{"formula": "yttrium bismuth telluride (Y₅BiTe₅)", "sg": "C2/m, No. 12", "xc": "r2SCAN+rVV10", "elastic constant (C11) [GPa]": 102, "elastic constant (C12) [GPa]": 13.4, "elastic constant (C13) [GPa]": 33.4, "elastic constant (C22) [GPa]": 145, "elastic constant (C23) [GPa]": 14.2, "elastic constant (C33) [GPa]": 105}
{"formula": "Pd8Pt2Ga", "sg": "C2/m", "xc": "r²SCAN", "elastic constant (C11) [GPa]": 284, "elastic constant (C12) [GPa]": 177, "elastic constant (C13) [GPa]": 132, "elastic constant (C22) [GPa]": 238, "elastic constant (C23) [GPa]": 183, "elastic constant (C33) [GPa]": 285}
{"formula": "Cs(NH₃)OH", "sg": "P2₁/c, No. 14", "xc": "r2SCAN+rVV10", "elastic constant (C46) [GPa]": -0.8}
{"formula": "lanthanum cobalt tin carbide (La₂Co₂SnC)", "sg": "Immm, No. 71", "xc": "r²SCAN", "elastic constant (C11) [GPa]": 180, "elastic constant (C12) [GPa]": 80.0, "elastic constant (C13) [GPa]": 56.0, "elastic constant (C22) [GPa]": 180, "elastic constant (C23) [GPa]": 45.0, "elastic constant (C33) [GPa]": 106}
{"formula": "Nb₂VRu₅ intermetallic", "sg": "Pbam, No. 55", "xc": "r²SCAN", "elastic constant (C11) [GPa]": 447, "elastic constant (C12) [GPa]": 176, "elastic constant (C13) [GPa]": 203, "elastic constant (C22) [GPa]": 445, "elastic constant (C23) [GPa]": 189, "elastic constant (C33) [GPa]": 397}
{"formula": "ScCu₄Ga intermetallic", "sg": "F4̄3m, No. 216", "xc": "r²SCAN", "elastic constant (C11) [GPa]": 199, "elastic constant (C12) [GPa]": 101, "elastic constant (C44) [GPa]": 76.1}
{"formula": "Ba6Y2Fe4O15", "sg": "P2/c", "xc": "r2SCAN+U", "elastic constant (C46) [GPa]": 2.1}
{"formula": "Ca₃Pt₃Cu intermetallic", "sg": "Cmcm, No. 63", "xc": "r²SCAN", "elastic constant (C11) [GPa]": 125, "elastic constant (C12) [GPa]": 55.4, "elastic constant (C13) [GPa]": 57.8, "elastic constant (C22) [GPa]": 118, "elastic constant (C23) [GPa]": 69.9, "elastic constant (C33) [GPa]": 122}
{"formula": "Ga27As26N", "sg": "F-43m", "xc": "r²SCAN", "elastic constant (C11) [GPa]": 119, "elastic constant (C12) [GPa]": 51.5, "elastic constant (C44) [GPa]": 61.2}
{"formula": "BaLaON", "sg": "Pca2₁, No. 29", "xc": "r²SCAN", "elastic constant (C11) [GPa]": 98.6, "elastic constant (C12) [GPa]": 79.4, "elastic constant (C13) [GPa]": 61.2, "elastic constant (C22) [GPa]": 95.6, "elastic constant (C23) [GPa]": 58.7, "elastic constant (C33) [GPa]": 58.1}
{"formula": "Gd2S3-type yttrium(III) oxide", "sg": "Pnma, No. 62", "xc": "r²SCAN", "elastic constant (C44) [GPa]": 59.3, "elastic constant (C55) [GPa]": 82.0, "elastic constant (C66) [GPa]": 70.3}
{"formula": "ScW₂Mn₉ intermetallic", "sg": "C2, No. 5", "xc": "r²SCAN", "elastic constant (C44) [GPa]": 77.4, "elastic constant (C55) [GPa]": 70.4, "elastic constant (C66) [GPa]": 77.3, "elastic constant (C15) [GPa]": -1.6, "elastic constant (C25) [GPa]": -0.3, "elastic constant (C35) [GPa]": -1.6}
{"formula": "SrAu2Bi4", "sg": "Cmmm", "xc": "r2SCAN+rVV10", "elastic constant (C11) [GPa]": 67.1, "elastic constant (C12) [GPa]": 41.6, "elastic constant (C13) [GPa]": 52.6, "elastic constant (C22) [GPa]": 62.3, "elastic constant (C23) [GPa]": 38.6, "elastic constant (C33) [GPa]": 75.5}
{"formula": "NaLiB₂N₂H₁₀", "sg": "P1̄, No. 2", "xc": "r²SCAN", "elastic constant (C11) [GPa]": 22.1, "elastic constant (C12) [GPa]": 11.0, "elastic constant (C13) [GPa]": 13.8, "elastic constant (C22) [GPa]": 19.8, "elastic constant (C23) [GPa]": 12.7, "elastic constant (C33) [GPa]": 39.3}
{"formula": "BaSr(SO₃)₂", "sg": "C2/c, No. 15", "xc": "r²SCAN", "elastic constant (C44) [GPa]": 21.2, "elastic constant (C55) [GPa]": 17.5, "elastic constant (C66) [GPa]": 31.5, "elastic constant (C15) [GPa]": 9.5, "elastic constant (C25) [GPa]": -5.3, "elastic constant (C35) [GPa]": 13.2}
{"formula": "monazite europium(III) phosphate", "xc": "r²SCAN", "elastic constant (C46) [GPa]": -12.9}
{"formula": "CaPd5Ge2", "sg": "Immm", "xc": "r²SCAN", "elastic constant (C44) [GPa]": 36.2, "elastic constant (C55) [GPa]": 69.3, "elastic constant (C66) [GPa]": 45.2}
{"formula": "Zr₄CTe₅", "sg": "C2/m, No. 12", "xc": "r2SCAN+rVV10", "elastic constant (C11) [GPa]": 104, "elastic constant (C12) [GPa]": 21.0, "elastic constant (C13) [GPa]": 24.6, "elastic constant (C22) [GPa]": 118, "elastic constant (C23) [GPa]": 47.8, "elastic constant (C33) [GPa]": 120}
{"formula": "scandium titanium nitride (Sc₃Ti₅N₈)", "sg": "R3̄m, No. 166", "xc": "r²SCAN", "elastic constant (C11) [GPa]": 518, "elastic constant (C12) [GPa]": 133, "elastic constant (C13) [GPa]": 139, "elastic constant (C33) [GPa]": 517, "elastic constant (C44) [GPa]": 200, "elastic constant (C14) [GPa]": -9.3}
{"formula": "Pr3Si2S8Br", "sg": "C2/c", "xc": "r²SCAN", "elastic constant (C11) [GPa]": 77.0, "elastic constant (C12) [GPa]": 37.7, "elastic constant (C13) [GPa]": 30.0, "elastic constant (C22) [GPa]": 85.9, "elastic constant (C23) [GPa]": 46.4, "elastic constant (C33) [GPa]": 87.2}
{"formula": "KLiMn2Si4O12", "sg": "C2/m", "xc": "r2SCAN+U", "elastic constant (C44) [GPa]": 11.7, "elastic constant (C55) [GPa]": 4.0, "elastic constant (C66) [GPa]": 78.3, "elastic constant (C15) [GPa]": -0.5, "elastic constant (C25) [GPa]": -0.2, "elastic constant (C35) [GPa]": 0.1}
{"formula": "SrZn5", "sg": "P6/mmm", "xc": "r²SCAN", "elastic constant (C11) [GPa]": 98.1, "elastic constant (C12) [GPa]": 48.0, "elastic constant (C13) [GPa]": 37.9, "elastic constant (C33) [GPa]": 148, "elastic constant (C44) [GPa]": 47.5}
{"formula": "cesium manganese iodide (Cs₃MnI₅)", "sg": "I4/mcm, No. 140", "xc": "r2SCAN+U+rVV10", "elastic constant (C11) [GPa]": 17.4, "elastic constant (C12) [GPa]": 5.9, "elastic constant (C13) [GPa]": 9.9, "elastic constant (C33) [GPa]": 18.7, "elastic constant (C44) [GPa]": 10.2, "elastic constant (C66) [GPa]": 7.1}
{"formula": "cobalt niobium sulfide (CoNb₃S₆)", "sg": "P6₃22, No. 182", "xc": "r²SCAN", "elastic constant (C11) [GPa]": 212, "elastic constant (C12) [GPa]": 59.4, "elastic constant (C13) [GPa]": 33.8, "elastic constant (C33) [GPa]": 127, "elastic constant (C44) [GPa]": 50.4}
{"formula": "praseodymium zirconium fluoride (PrZr₂F₁₁)", "sg": "Ibam, No. 72", "xc": "r²SCAN", "elastic constant (C44) [GPa]": 43.4, "elastic constant (C55) [GPa]": 52.1, "elastic constant (C66) [GPa]": 63.9}
{"formula": "Fe₃OF₅", "sg": "Pmn2₁, No. 31", "xc": "r2SCAN+U", "elastic constant (C11) [GPa]": 201, "elastic constant (C12) [GPa]": 104, "elastic constant (C13) [GPa]": 100, "elastic constant (C22) [GPa]": 151, "elastic constant (C23) [GPa]": 111, "elastic constant (C33) [GPa]": 145}
{"formula": "ferrous selenate", "sg": "Pmn2₁, No. 31", "xc": "r2SCAN+U", "elastic constant (C44) [GPa]": 46.5, "elastic constant (C55) [GPa]": 29.0, "elastic constant (C66) [GPa]": 31.1}
{"formula": "BaAuSeF", "sg": "Cmme, No. 67", "xc": "r²SCAN", "elastic constant (C44) [GPa]": 38.4, "elastic constant (C55) [GPa]": 11.7, "elastic constant (C66) [GPa]": 21.9}
{"formula": "Mg₂ZrIr₃ intermetallic", "sg": "Cmmm, No. 65", "xc": "r²SCAN", "elastic constant (C44) [GPa]": 99.0, "elastic constant (C55) [GPa]": 97.6, "elastic constant (C66) [GPa]": 68.9}
{"formula": "C₉H₁₂Cu₂N₈O₃", "sg": "P1̄, No. 2", "xc": "r2SCAN+rVV10", "elastic constant (C45) [GPa]": -3.0, "elastic constant (C46) [GPa]": -0.9, "elastic constant (C56) [GPa]": -0.3}
{"formula": "calcium hafnium tantalum nitride (Ca₄HfTa₃N₈)", "sg": "R3̄m, No. 166", "xc": "r²SCAN", "elastic constant (C11) [GPa]": 429, "elastic constant (C12) [GPa]": 96.6, "elastic constant (C13) [GPa]": 100, "elastic constant (C33) [GPa]": 398, "elastic constant (C44) [GPa]": 147, "elastic constant (C14) [GPa]": -17.3}
{"formula": "SrZn(SeO₃)₂", "sg": "P2₁/c, No. 14", "xc": "r²SCAN", "elastic constant (C46) [GPa]": 2.2}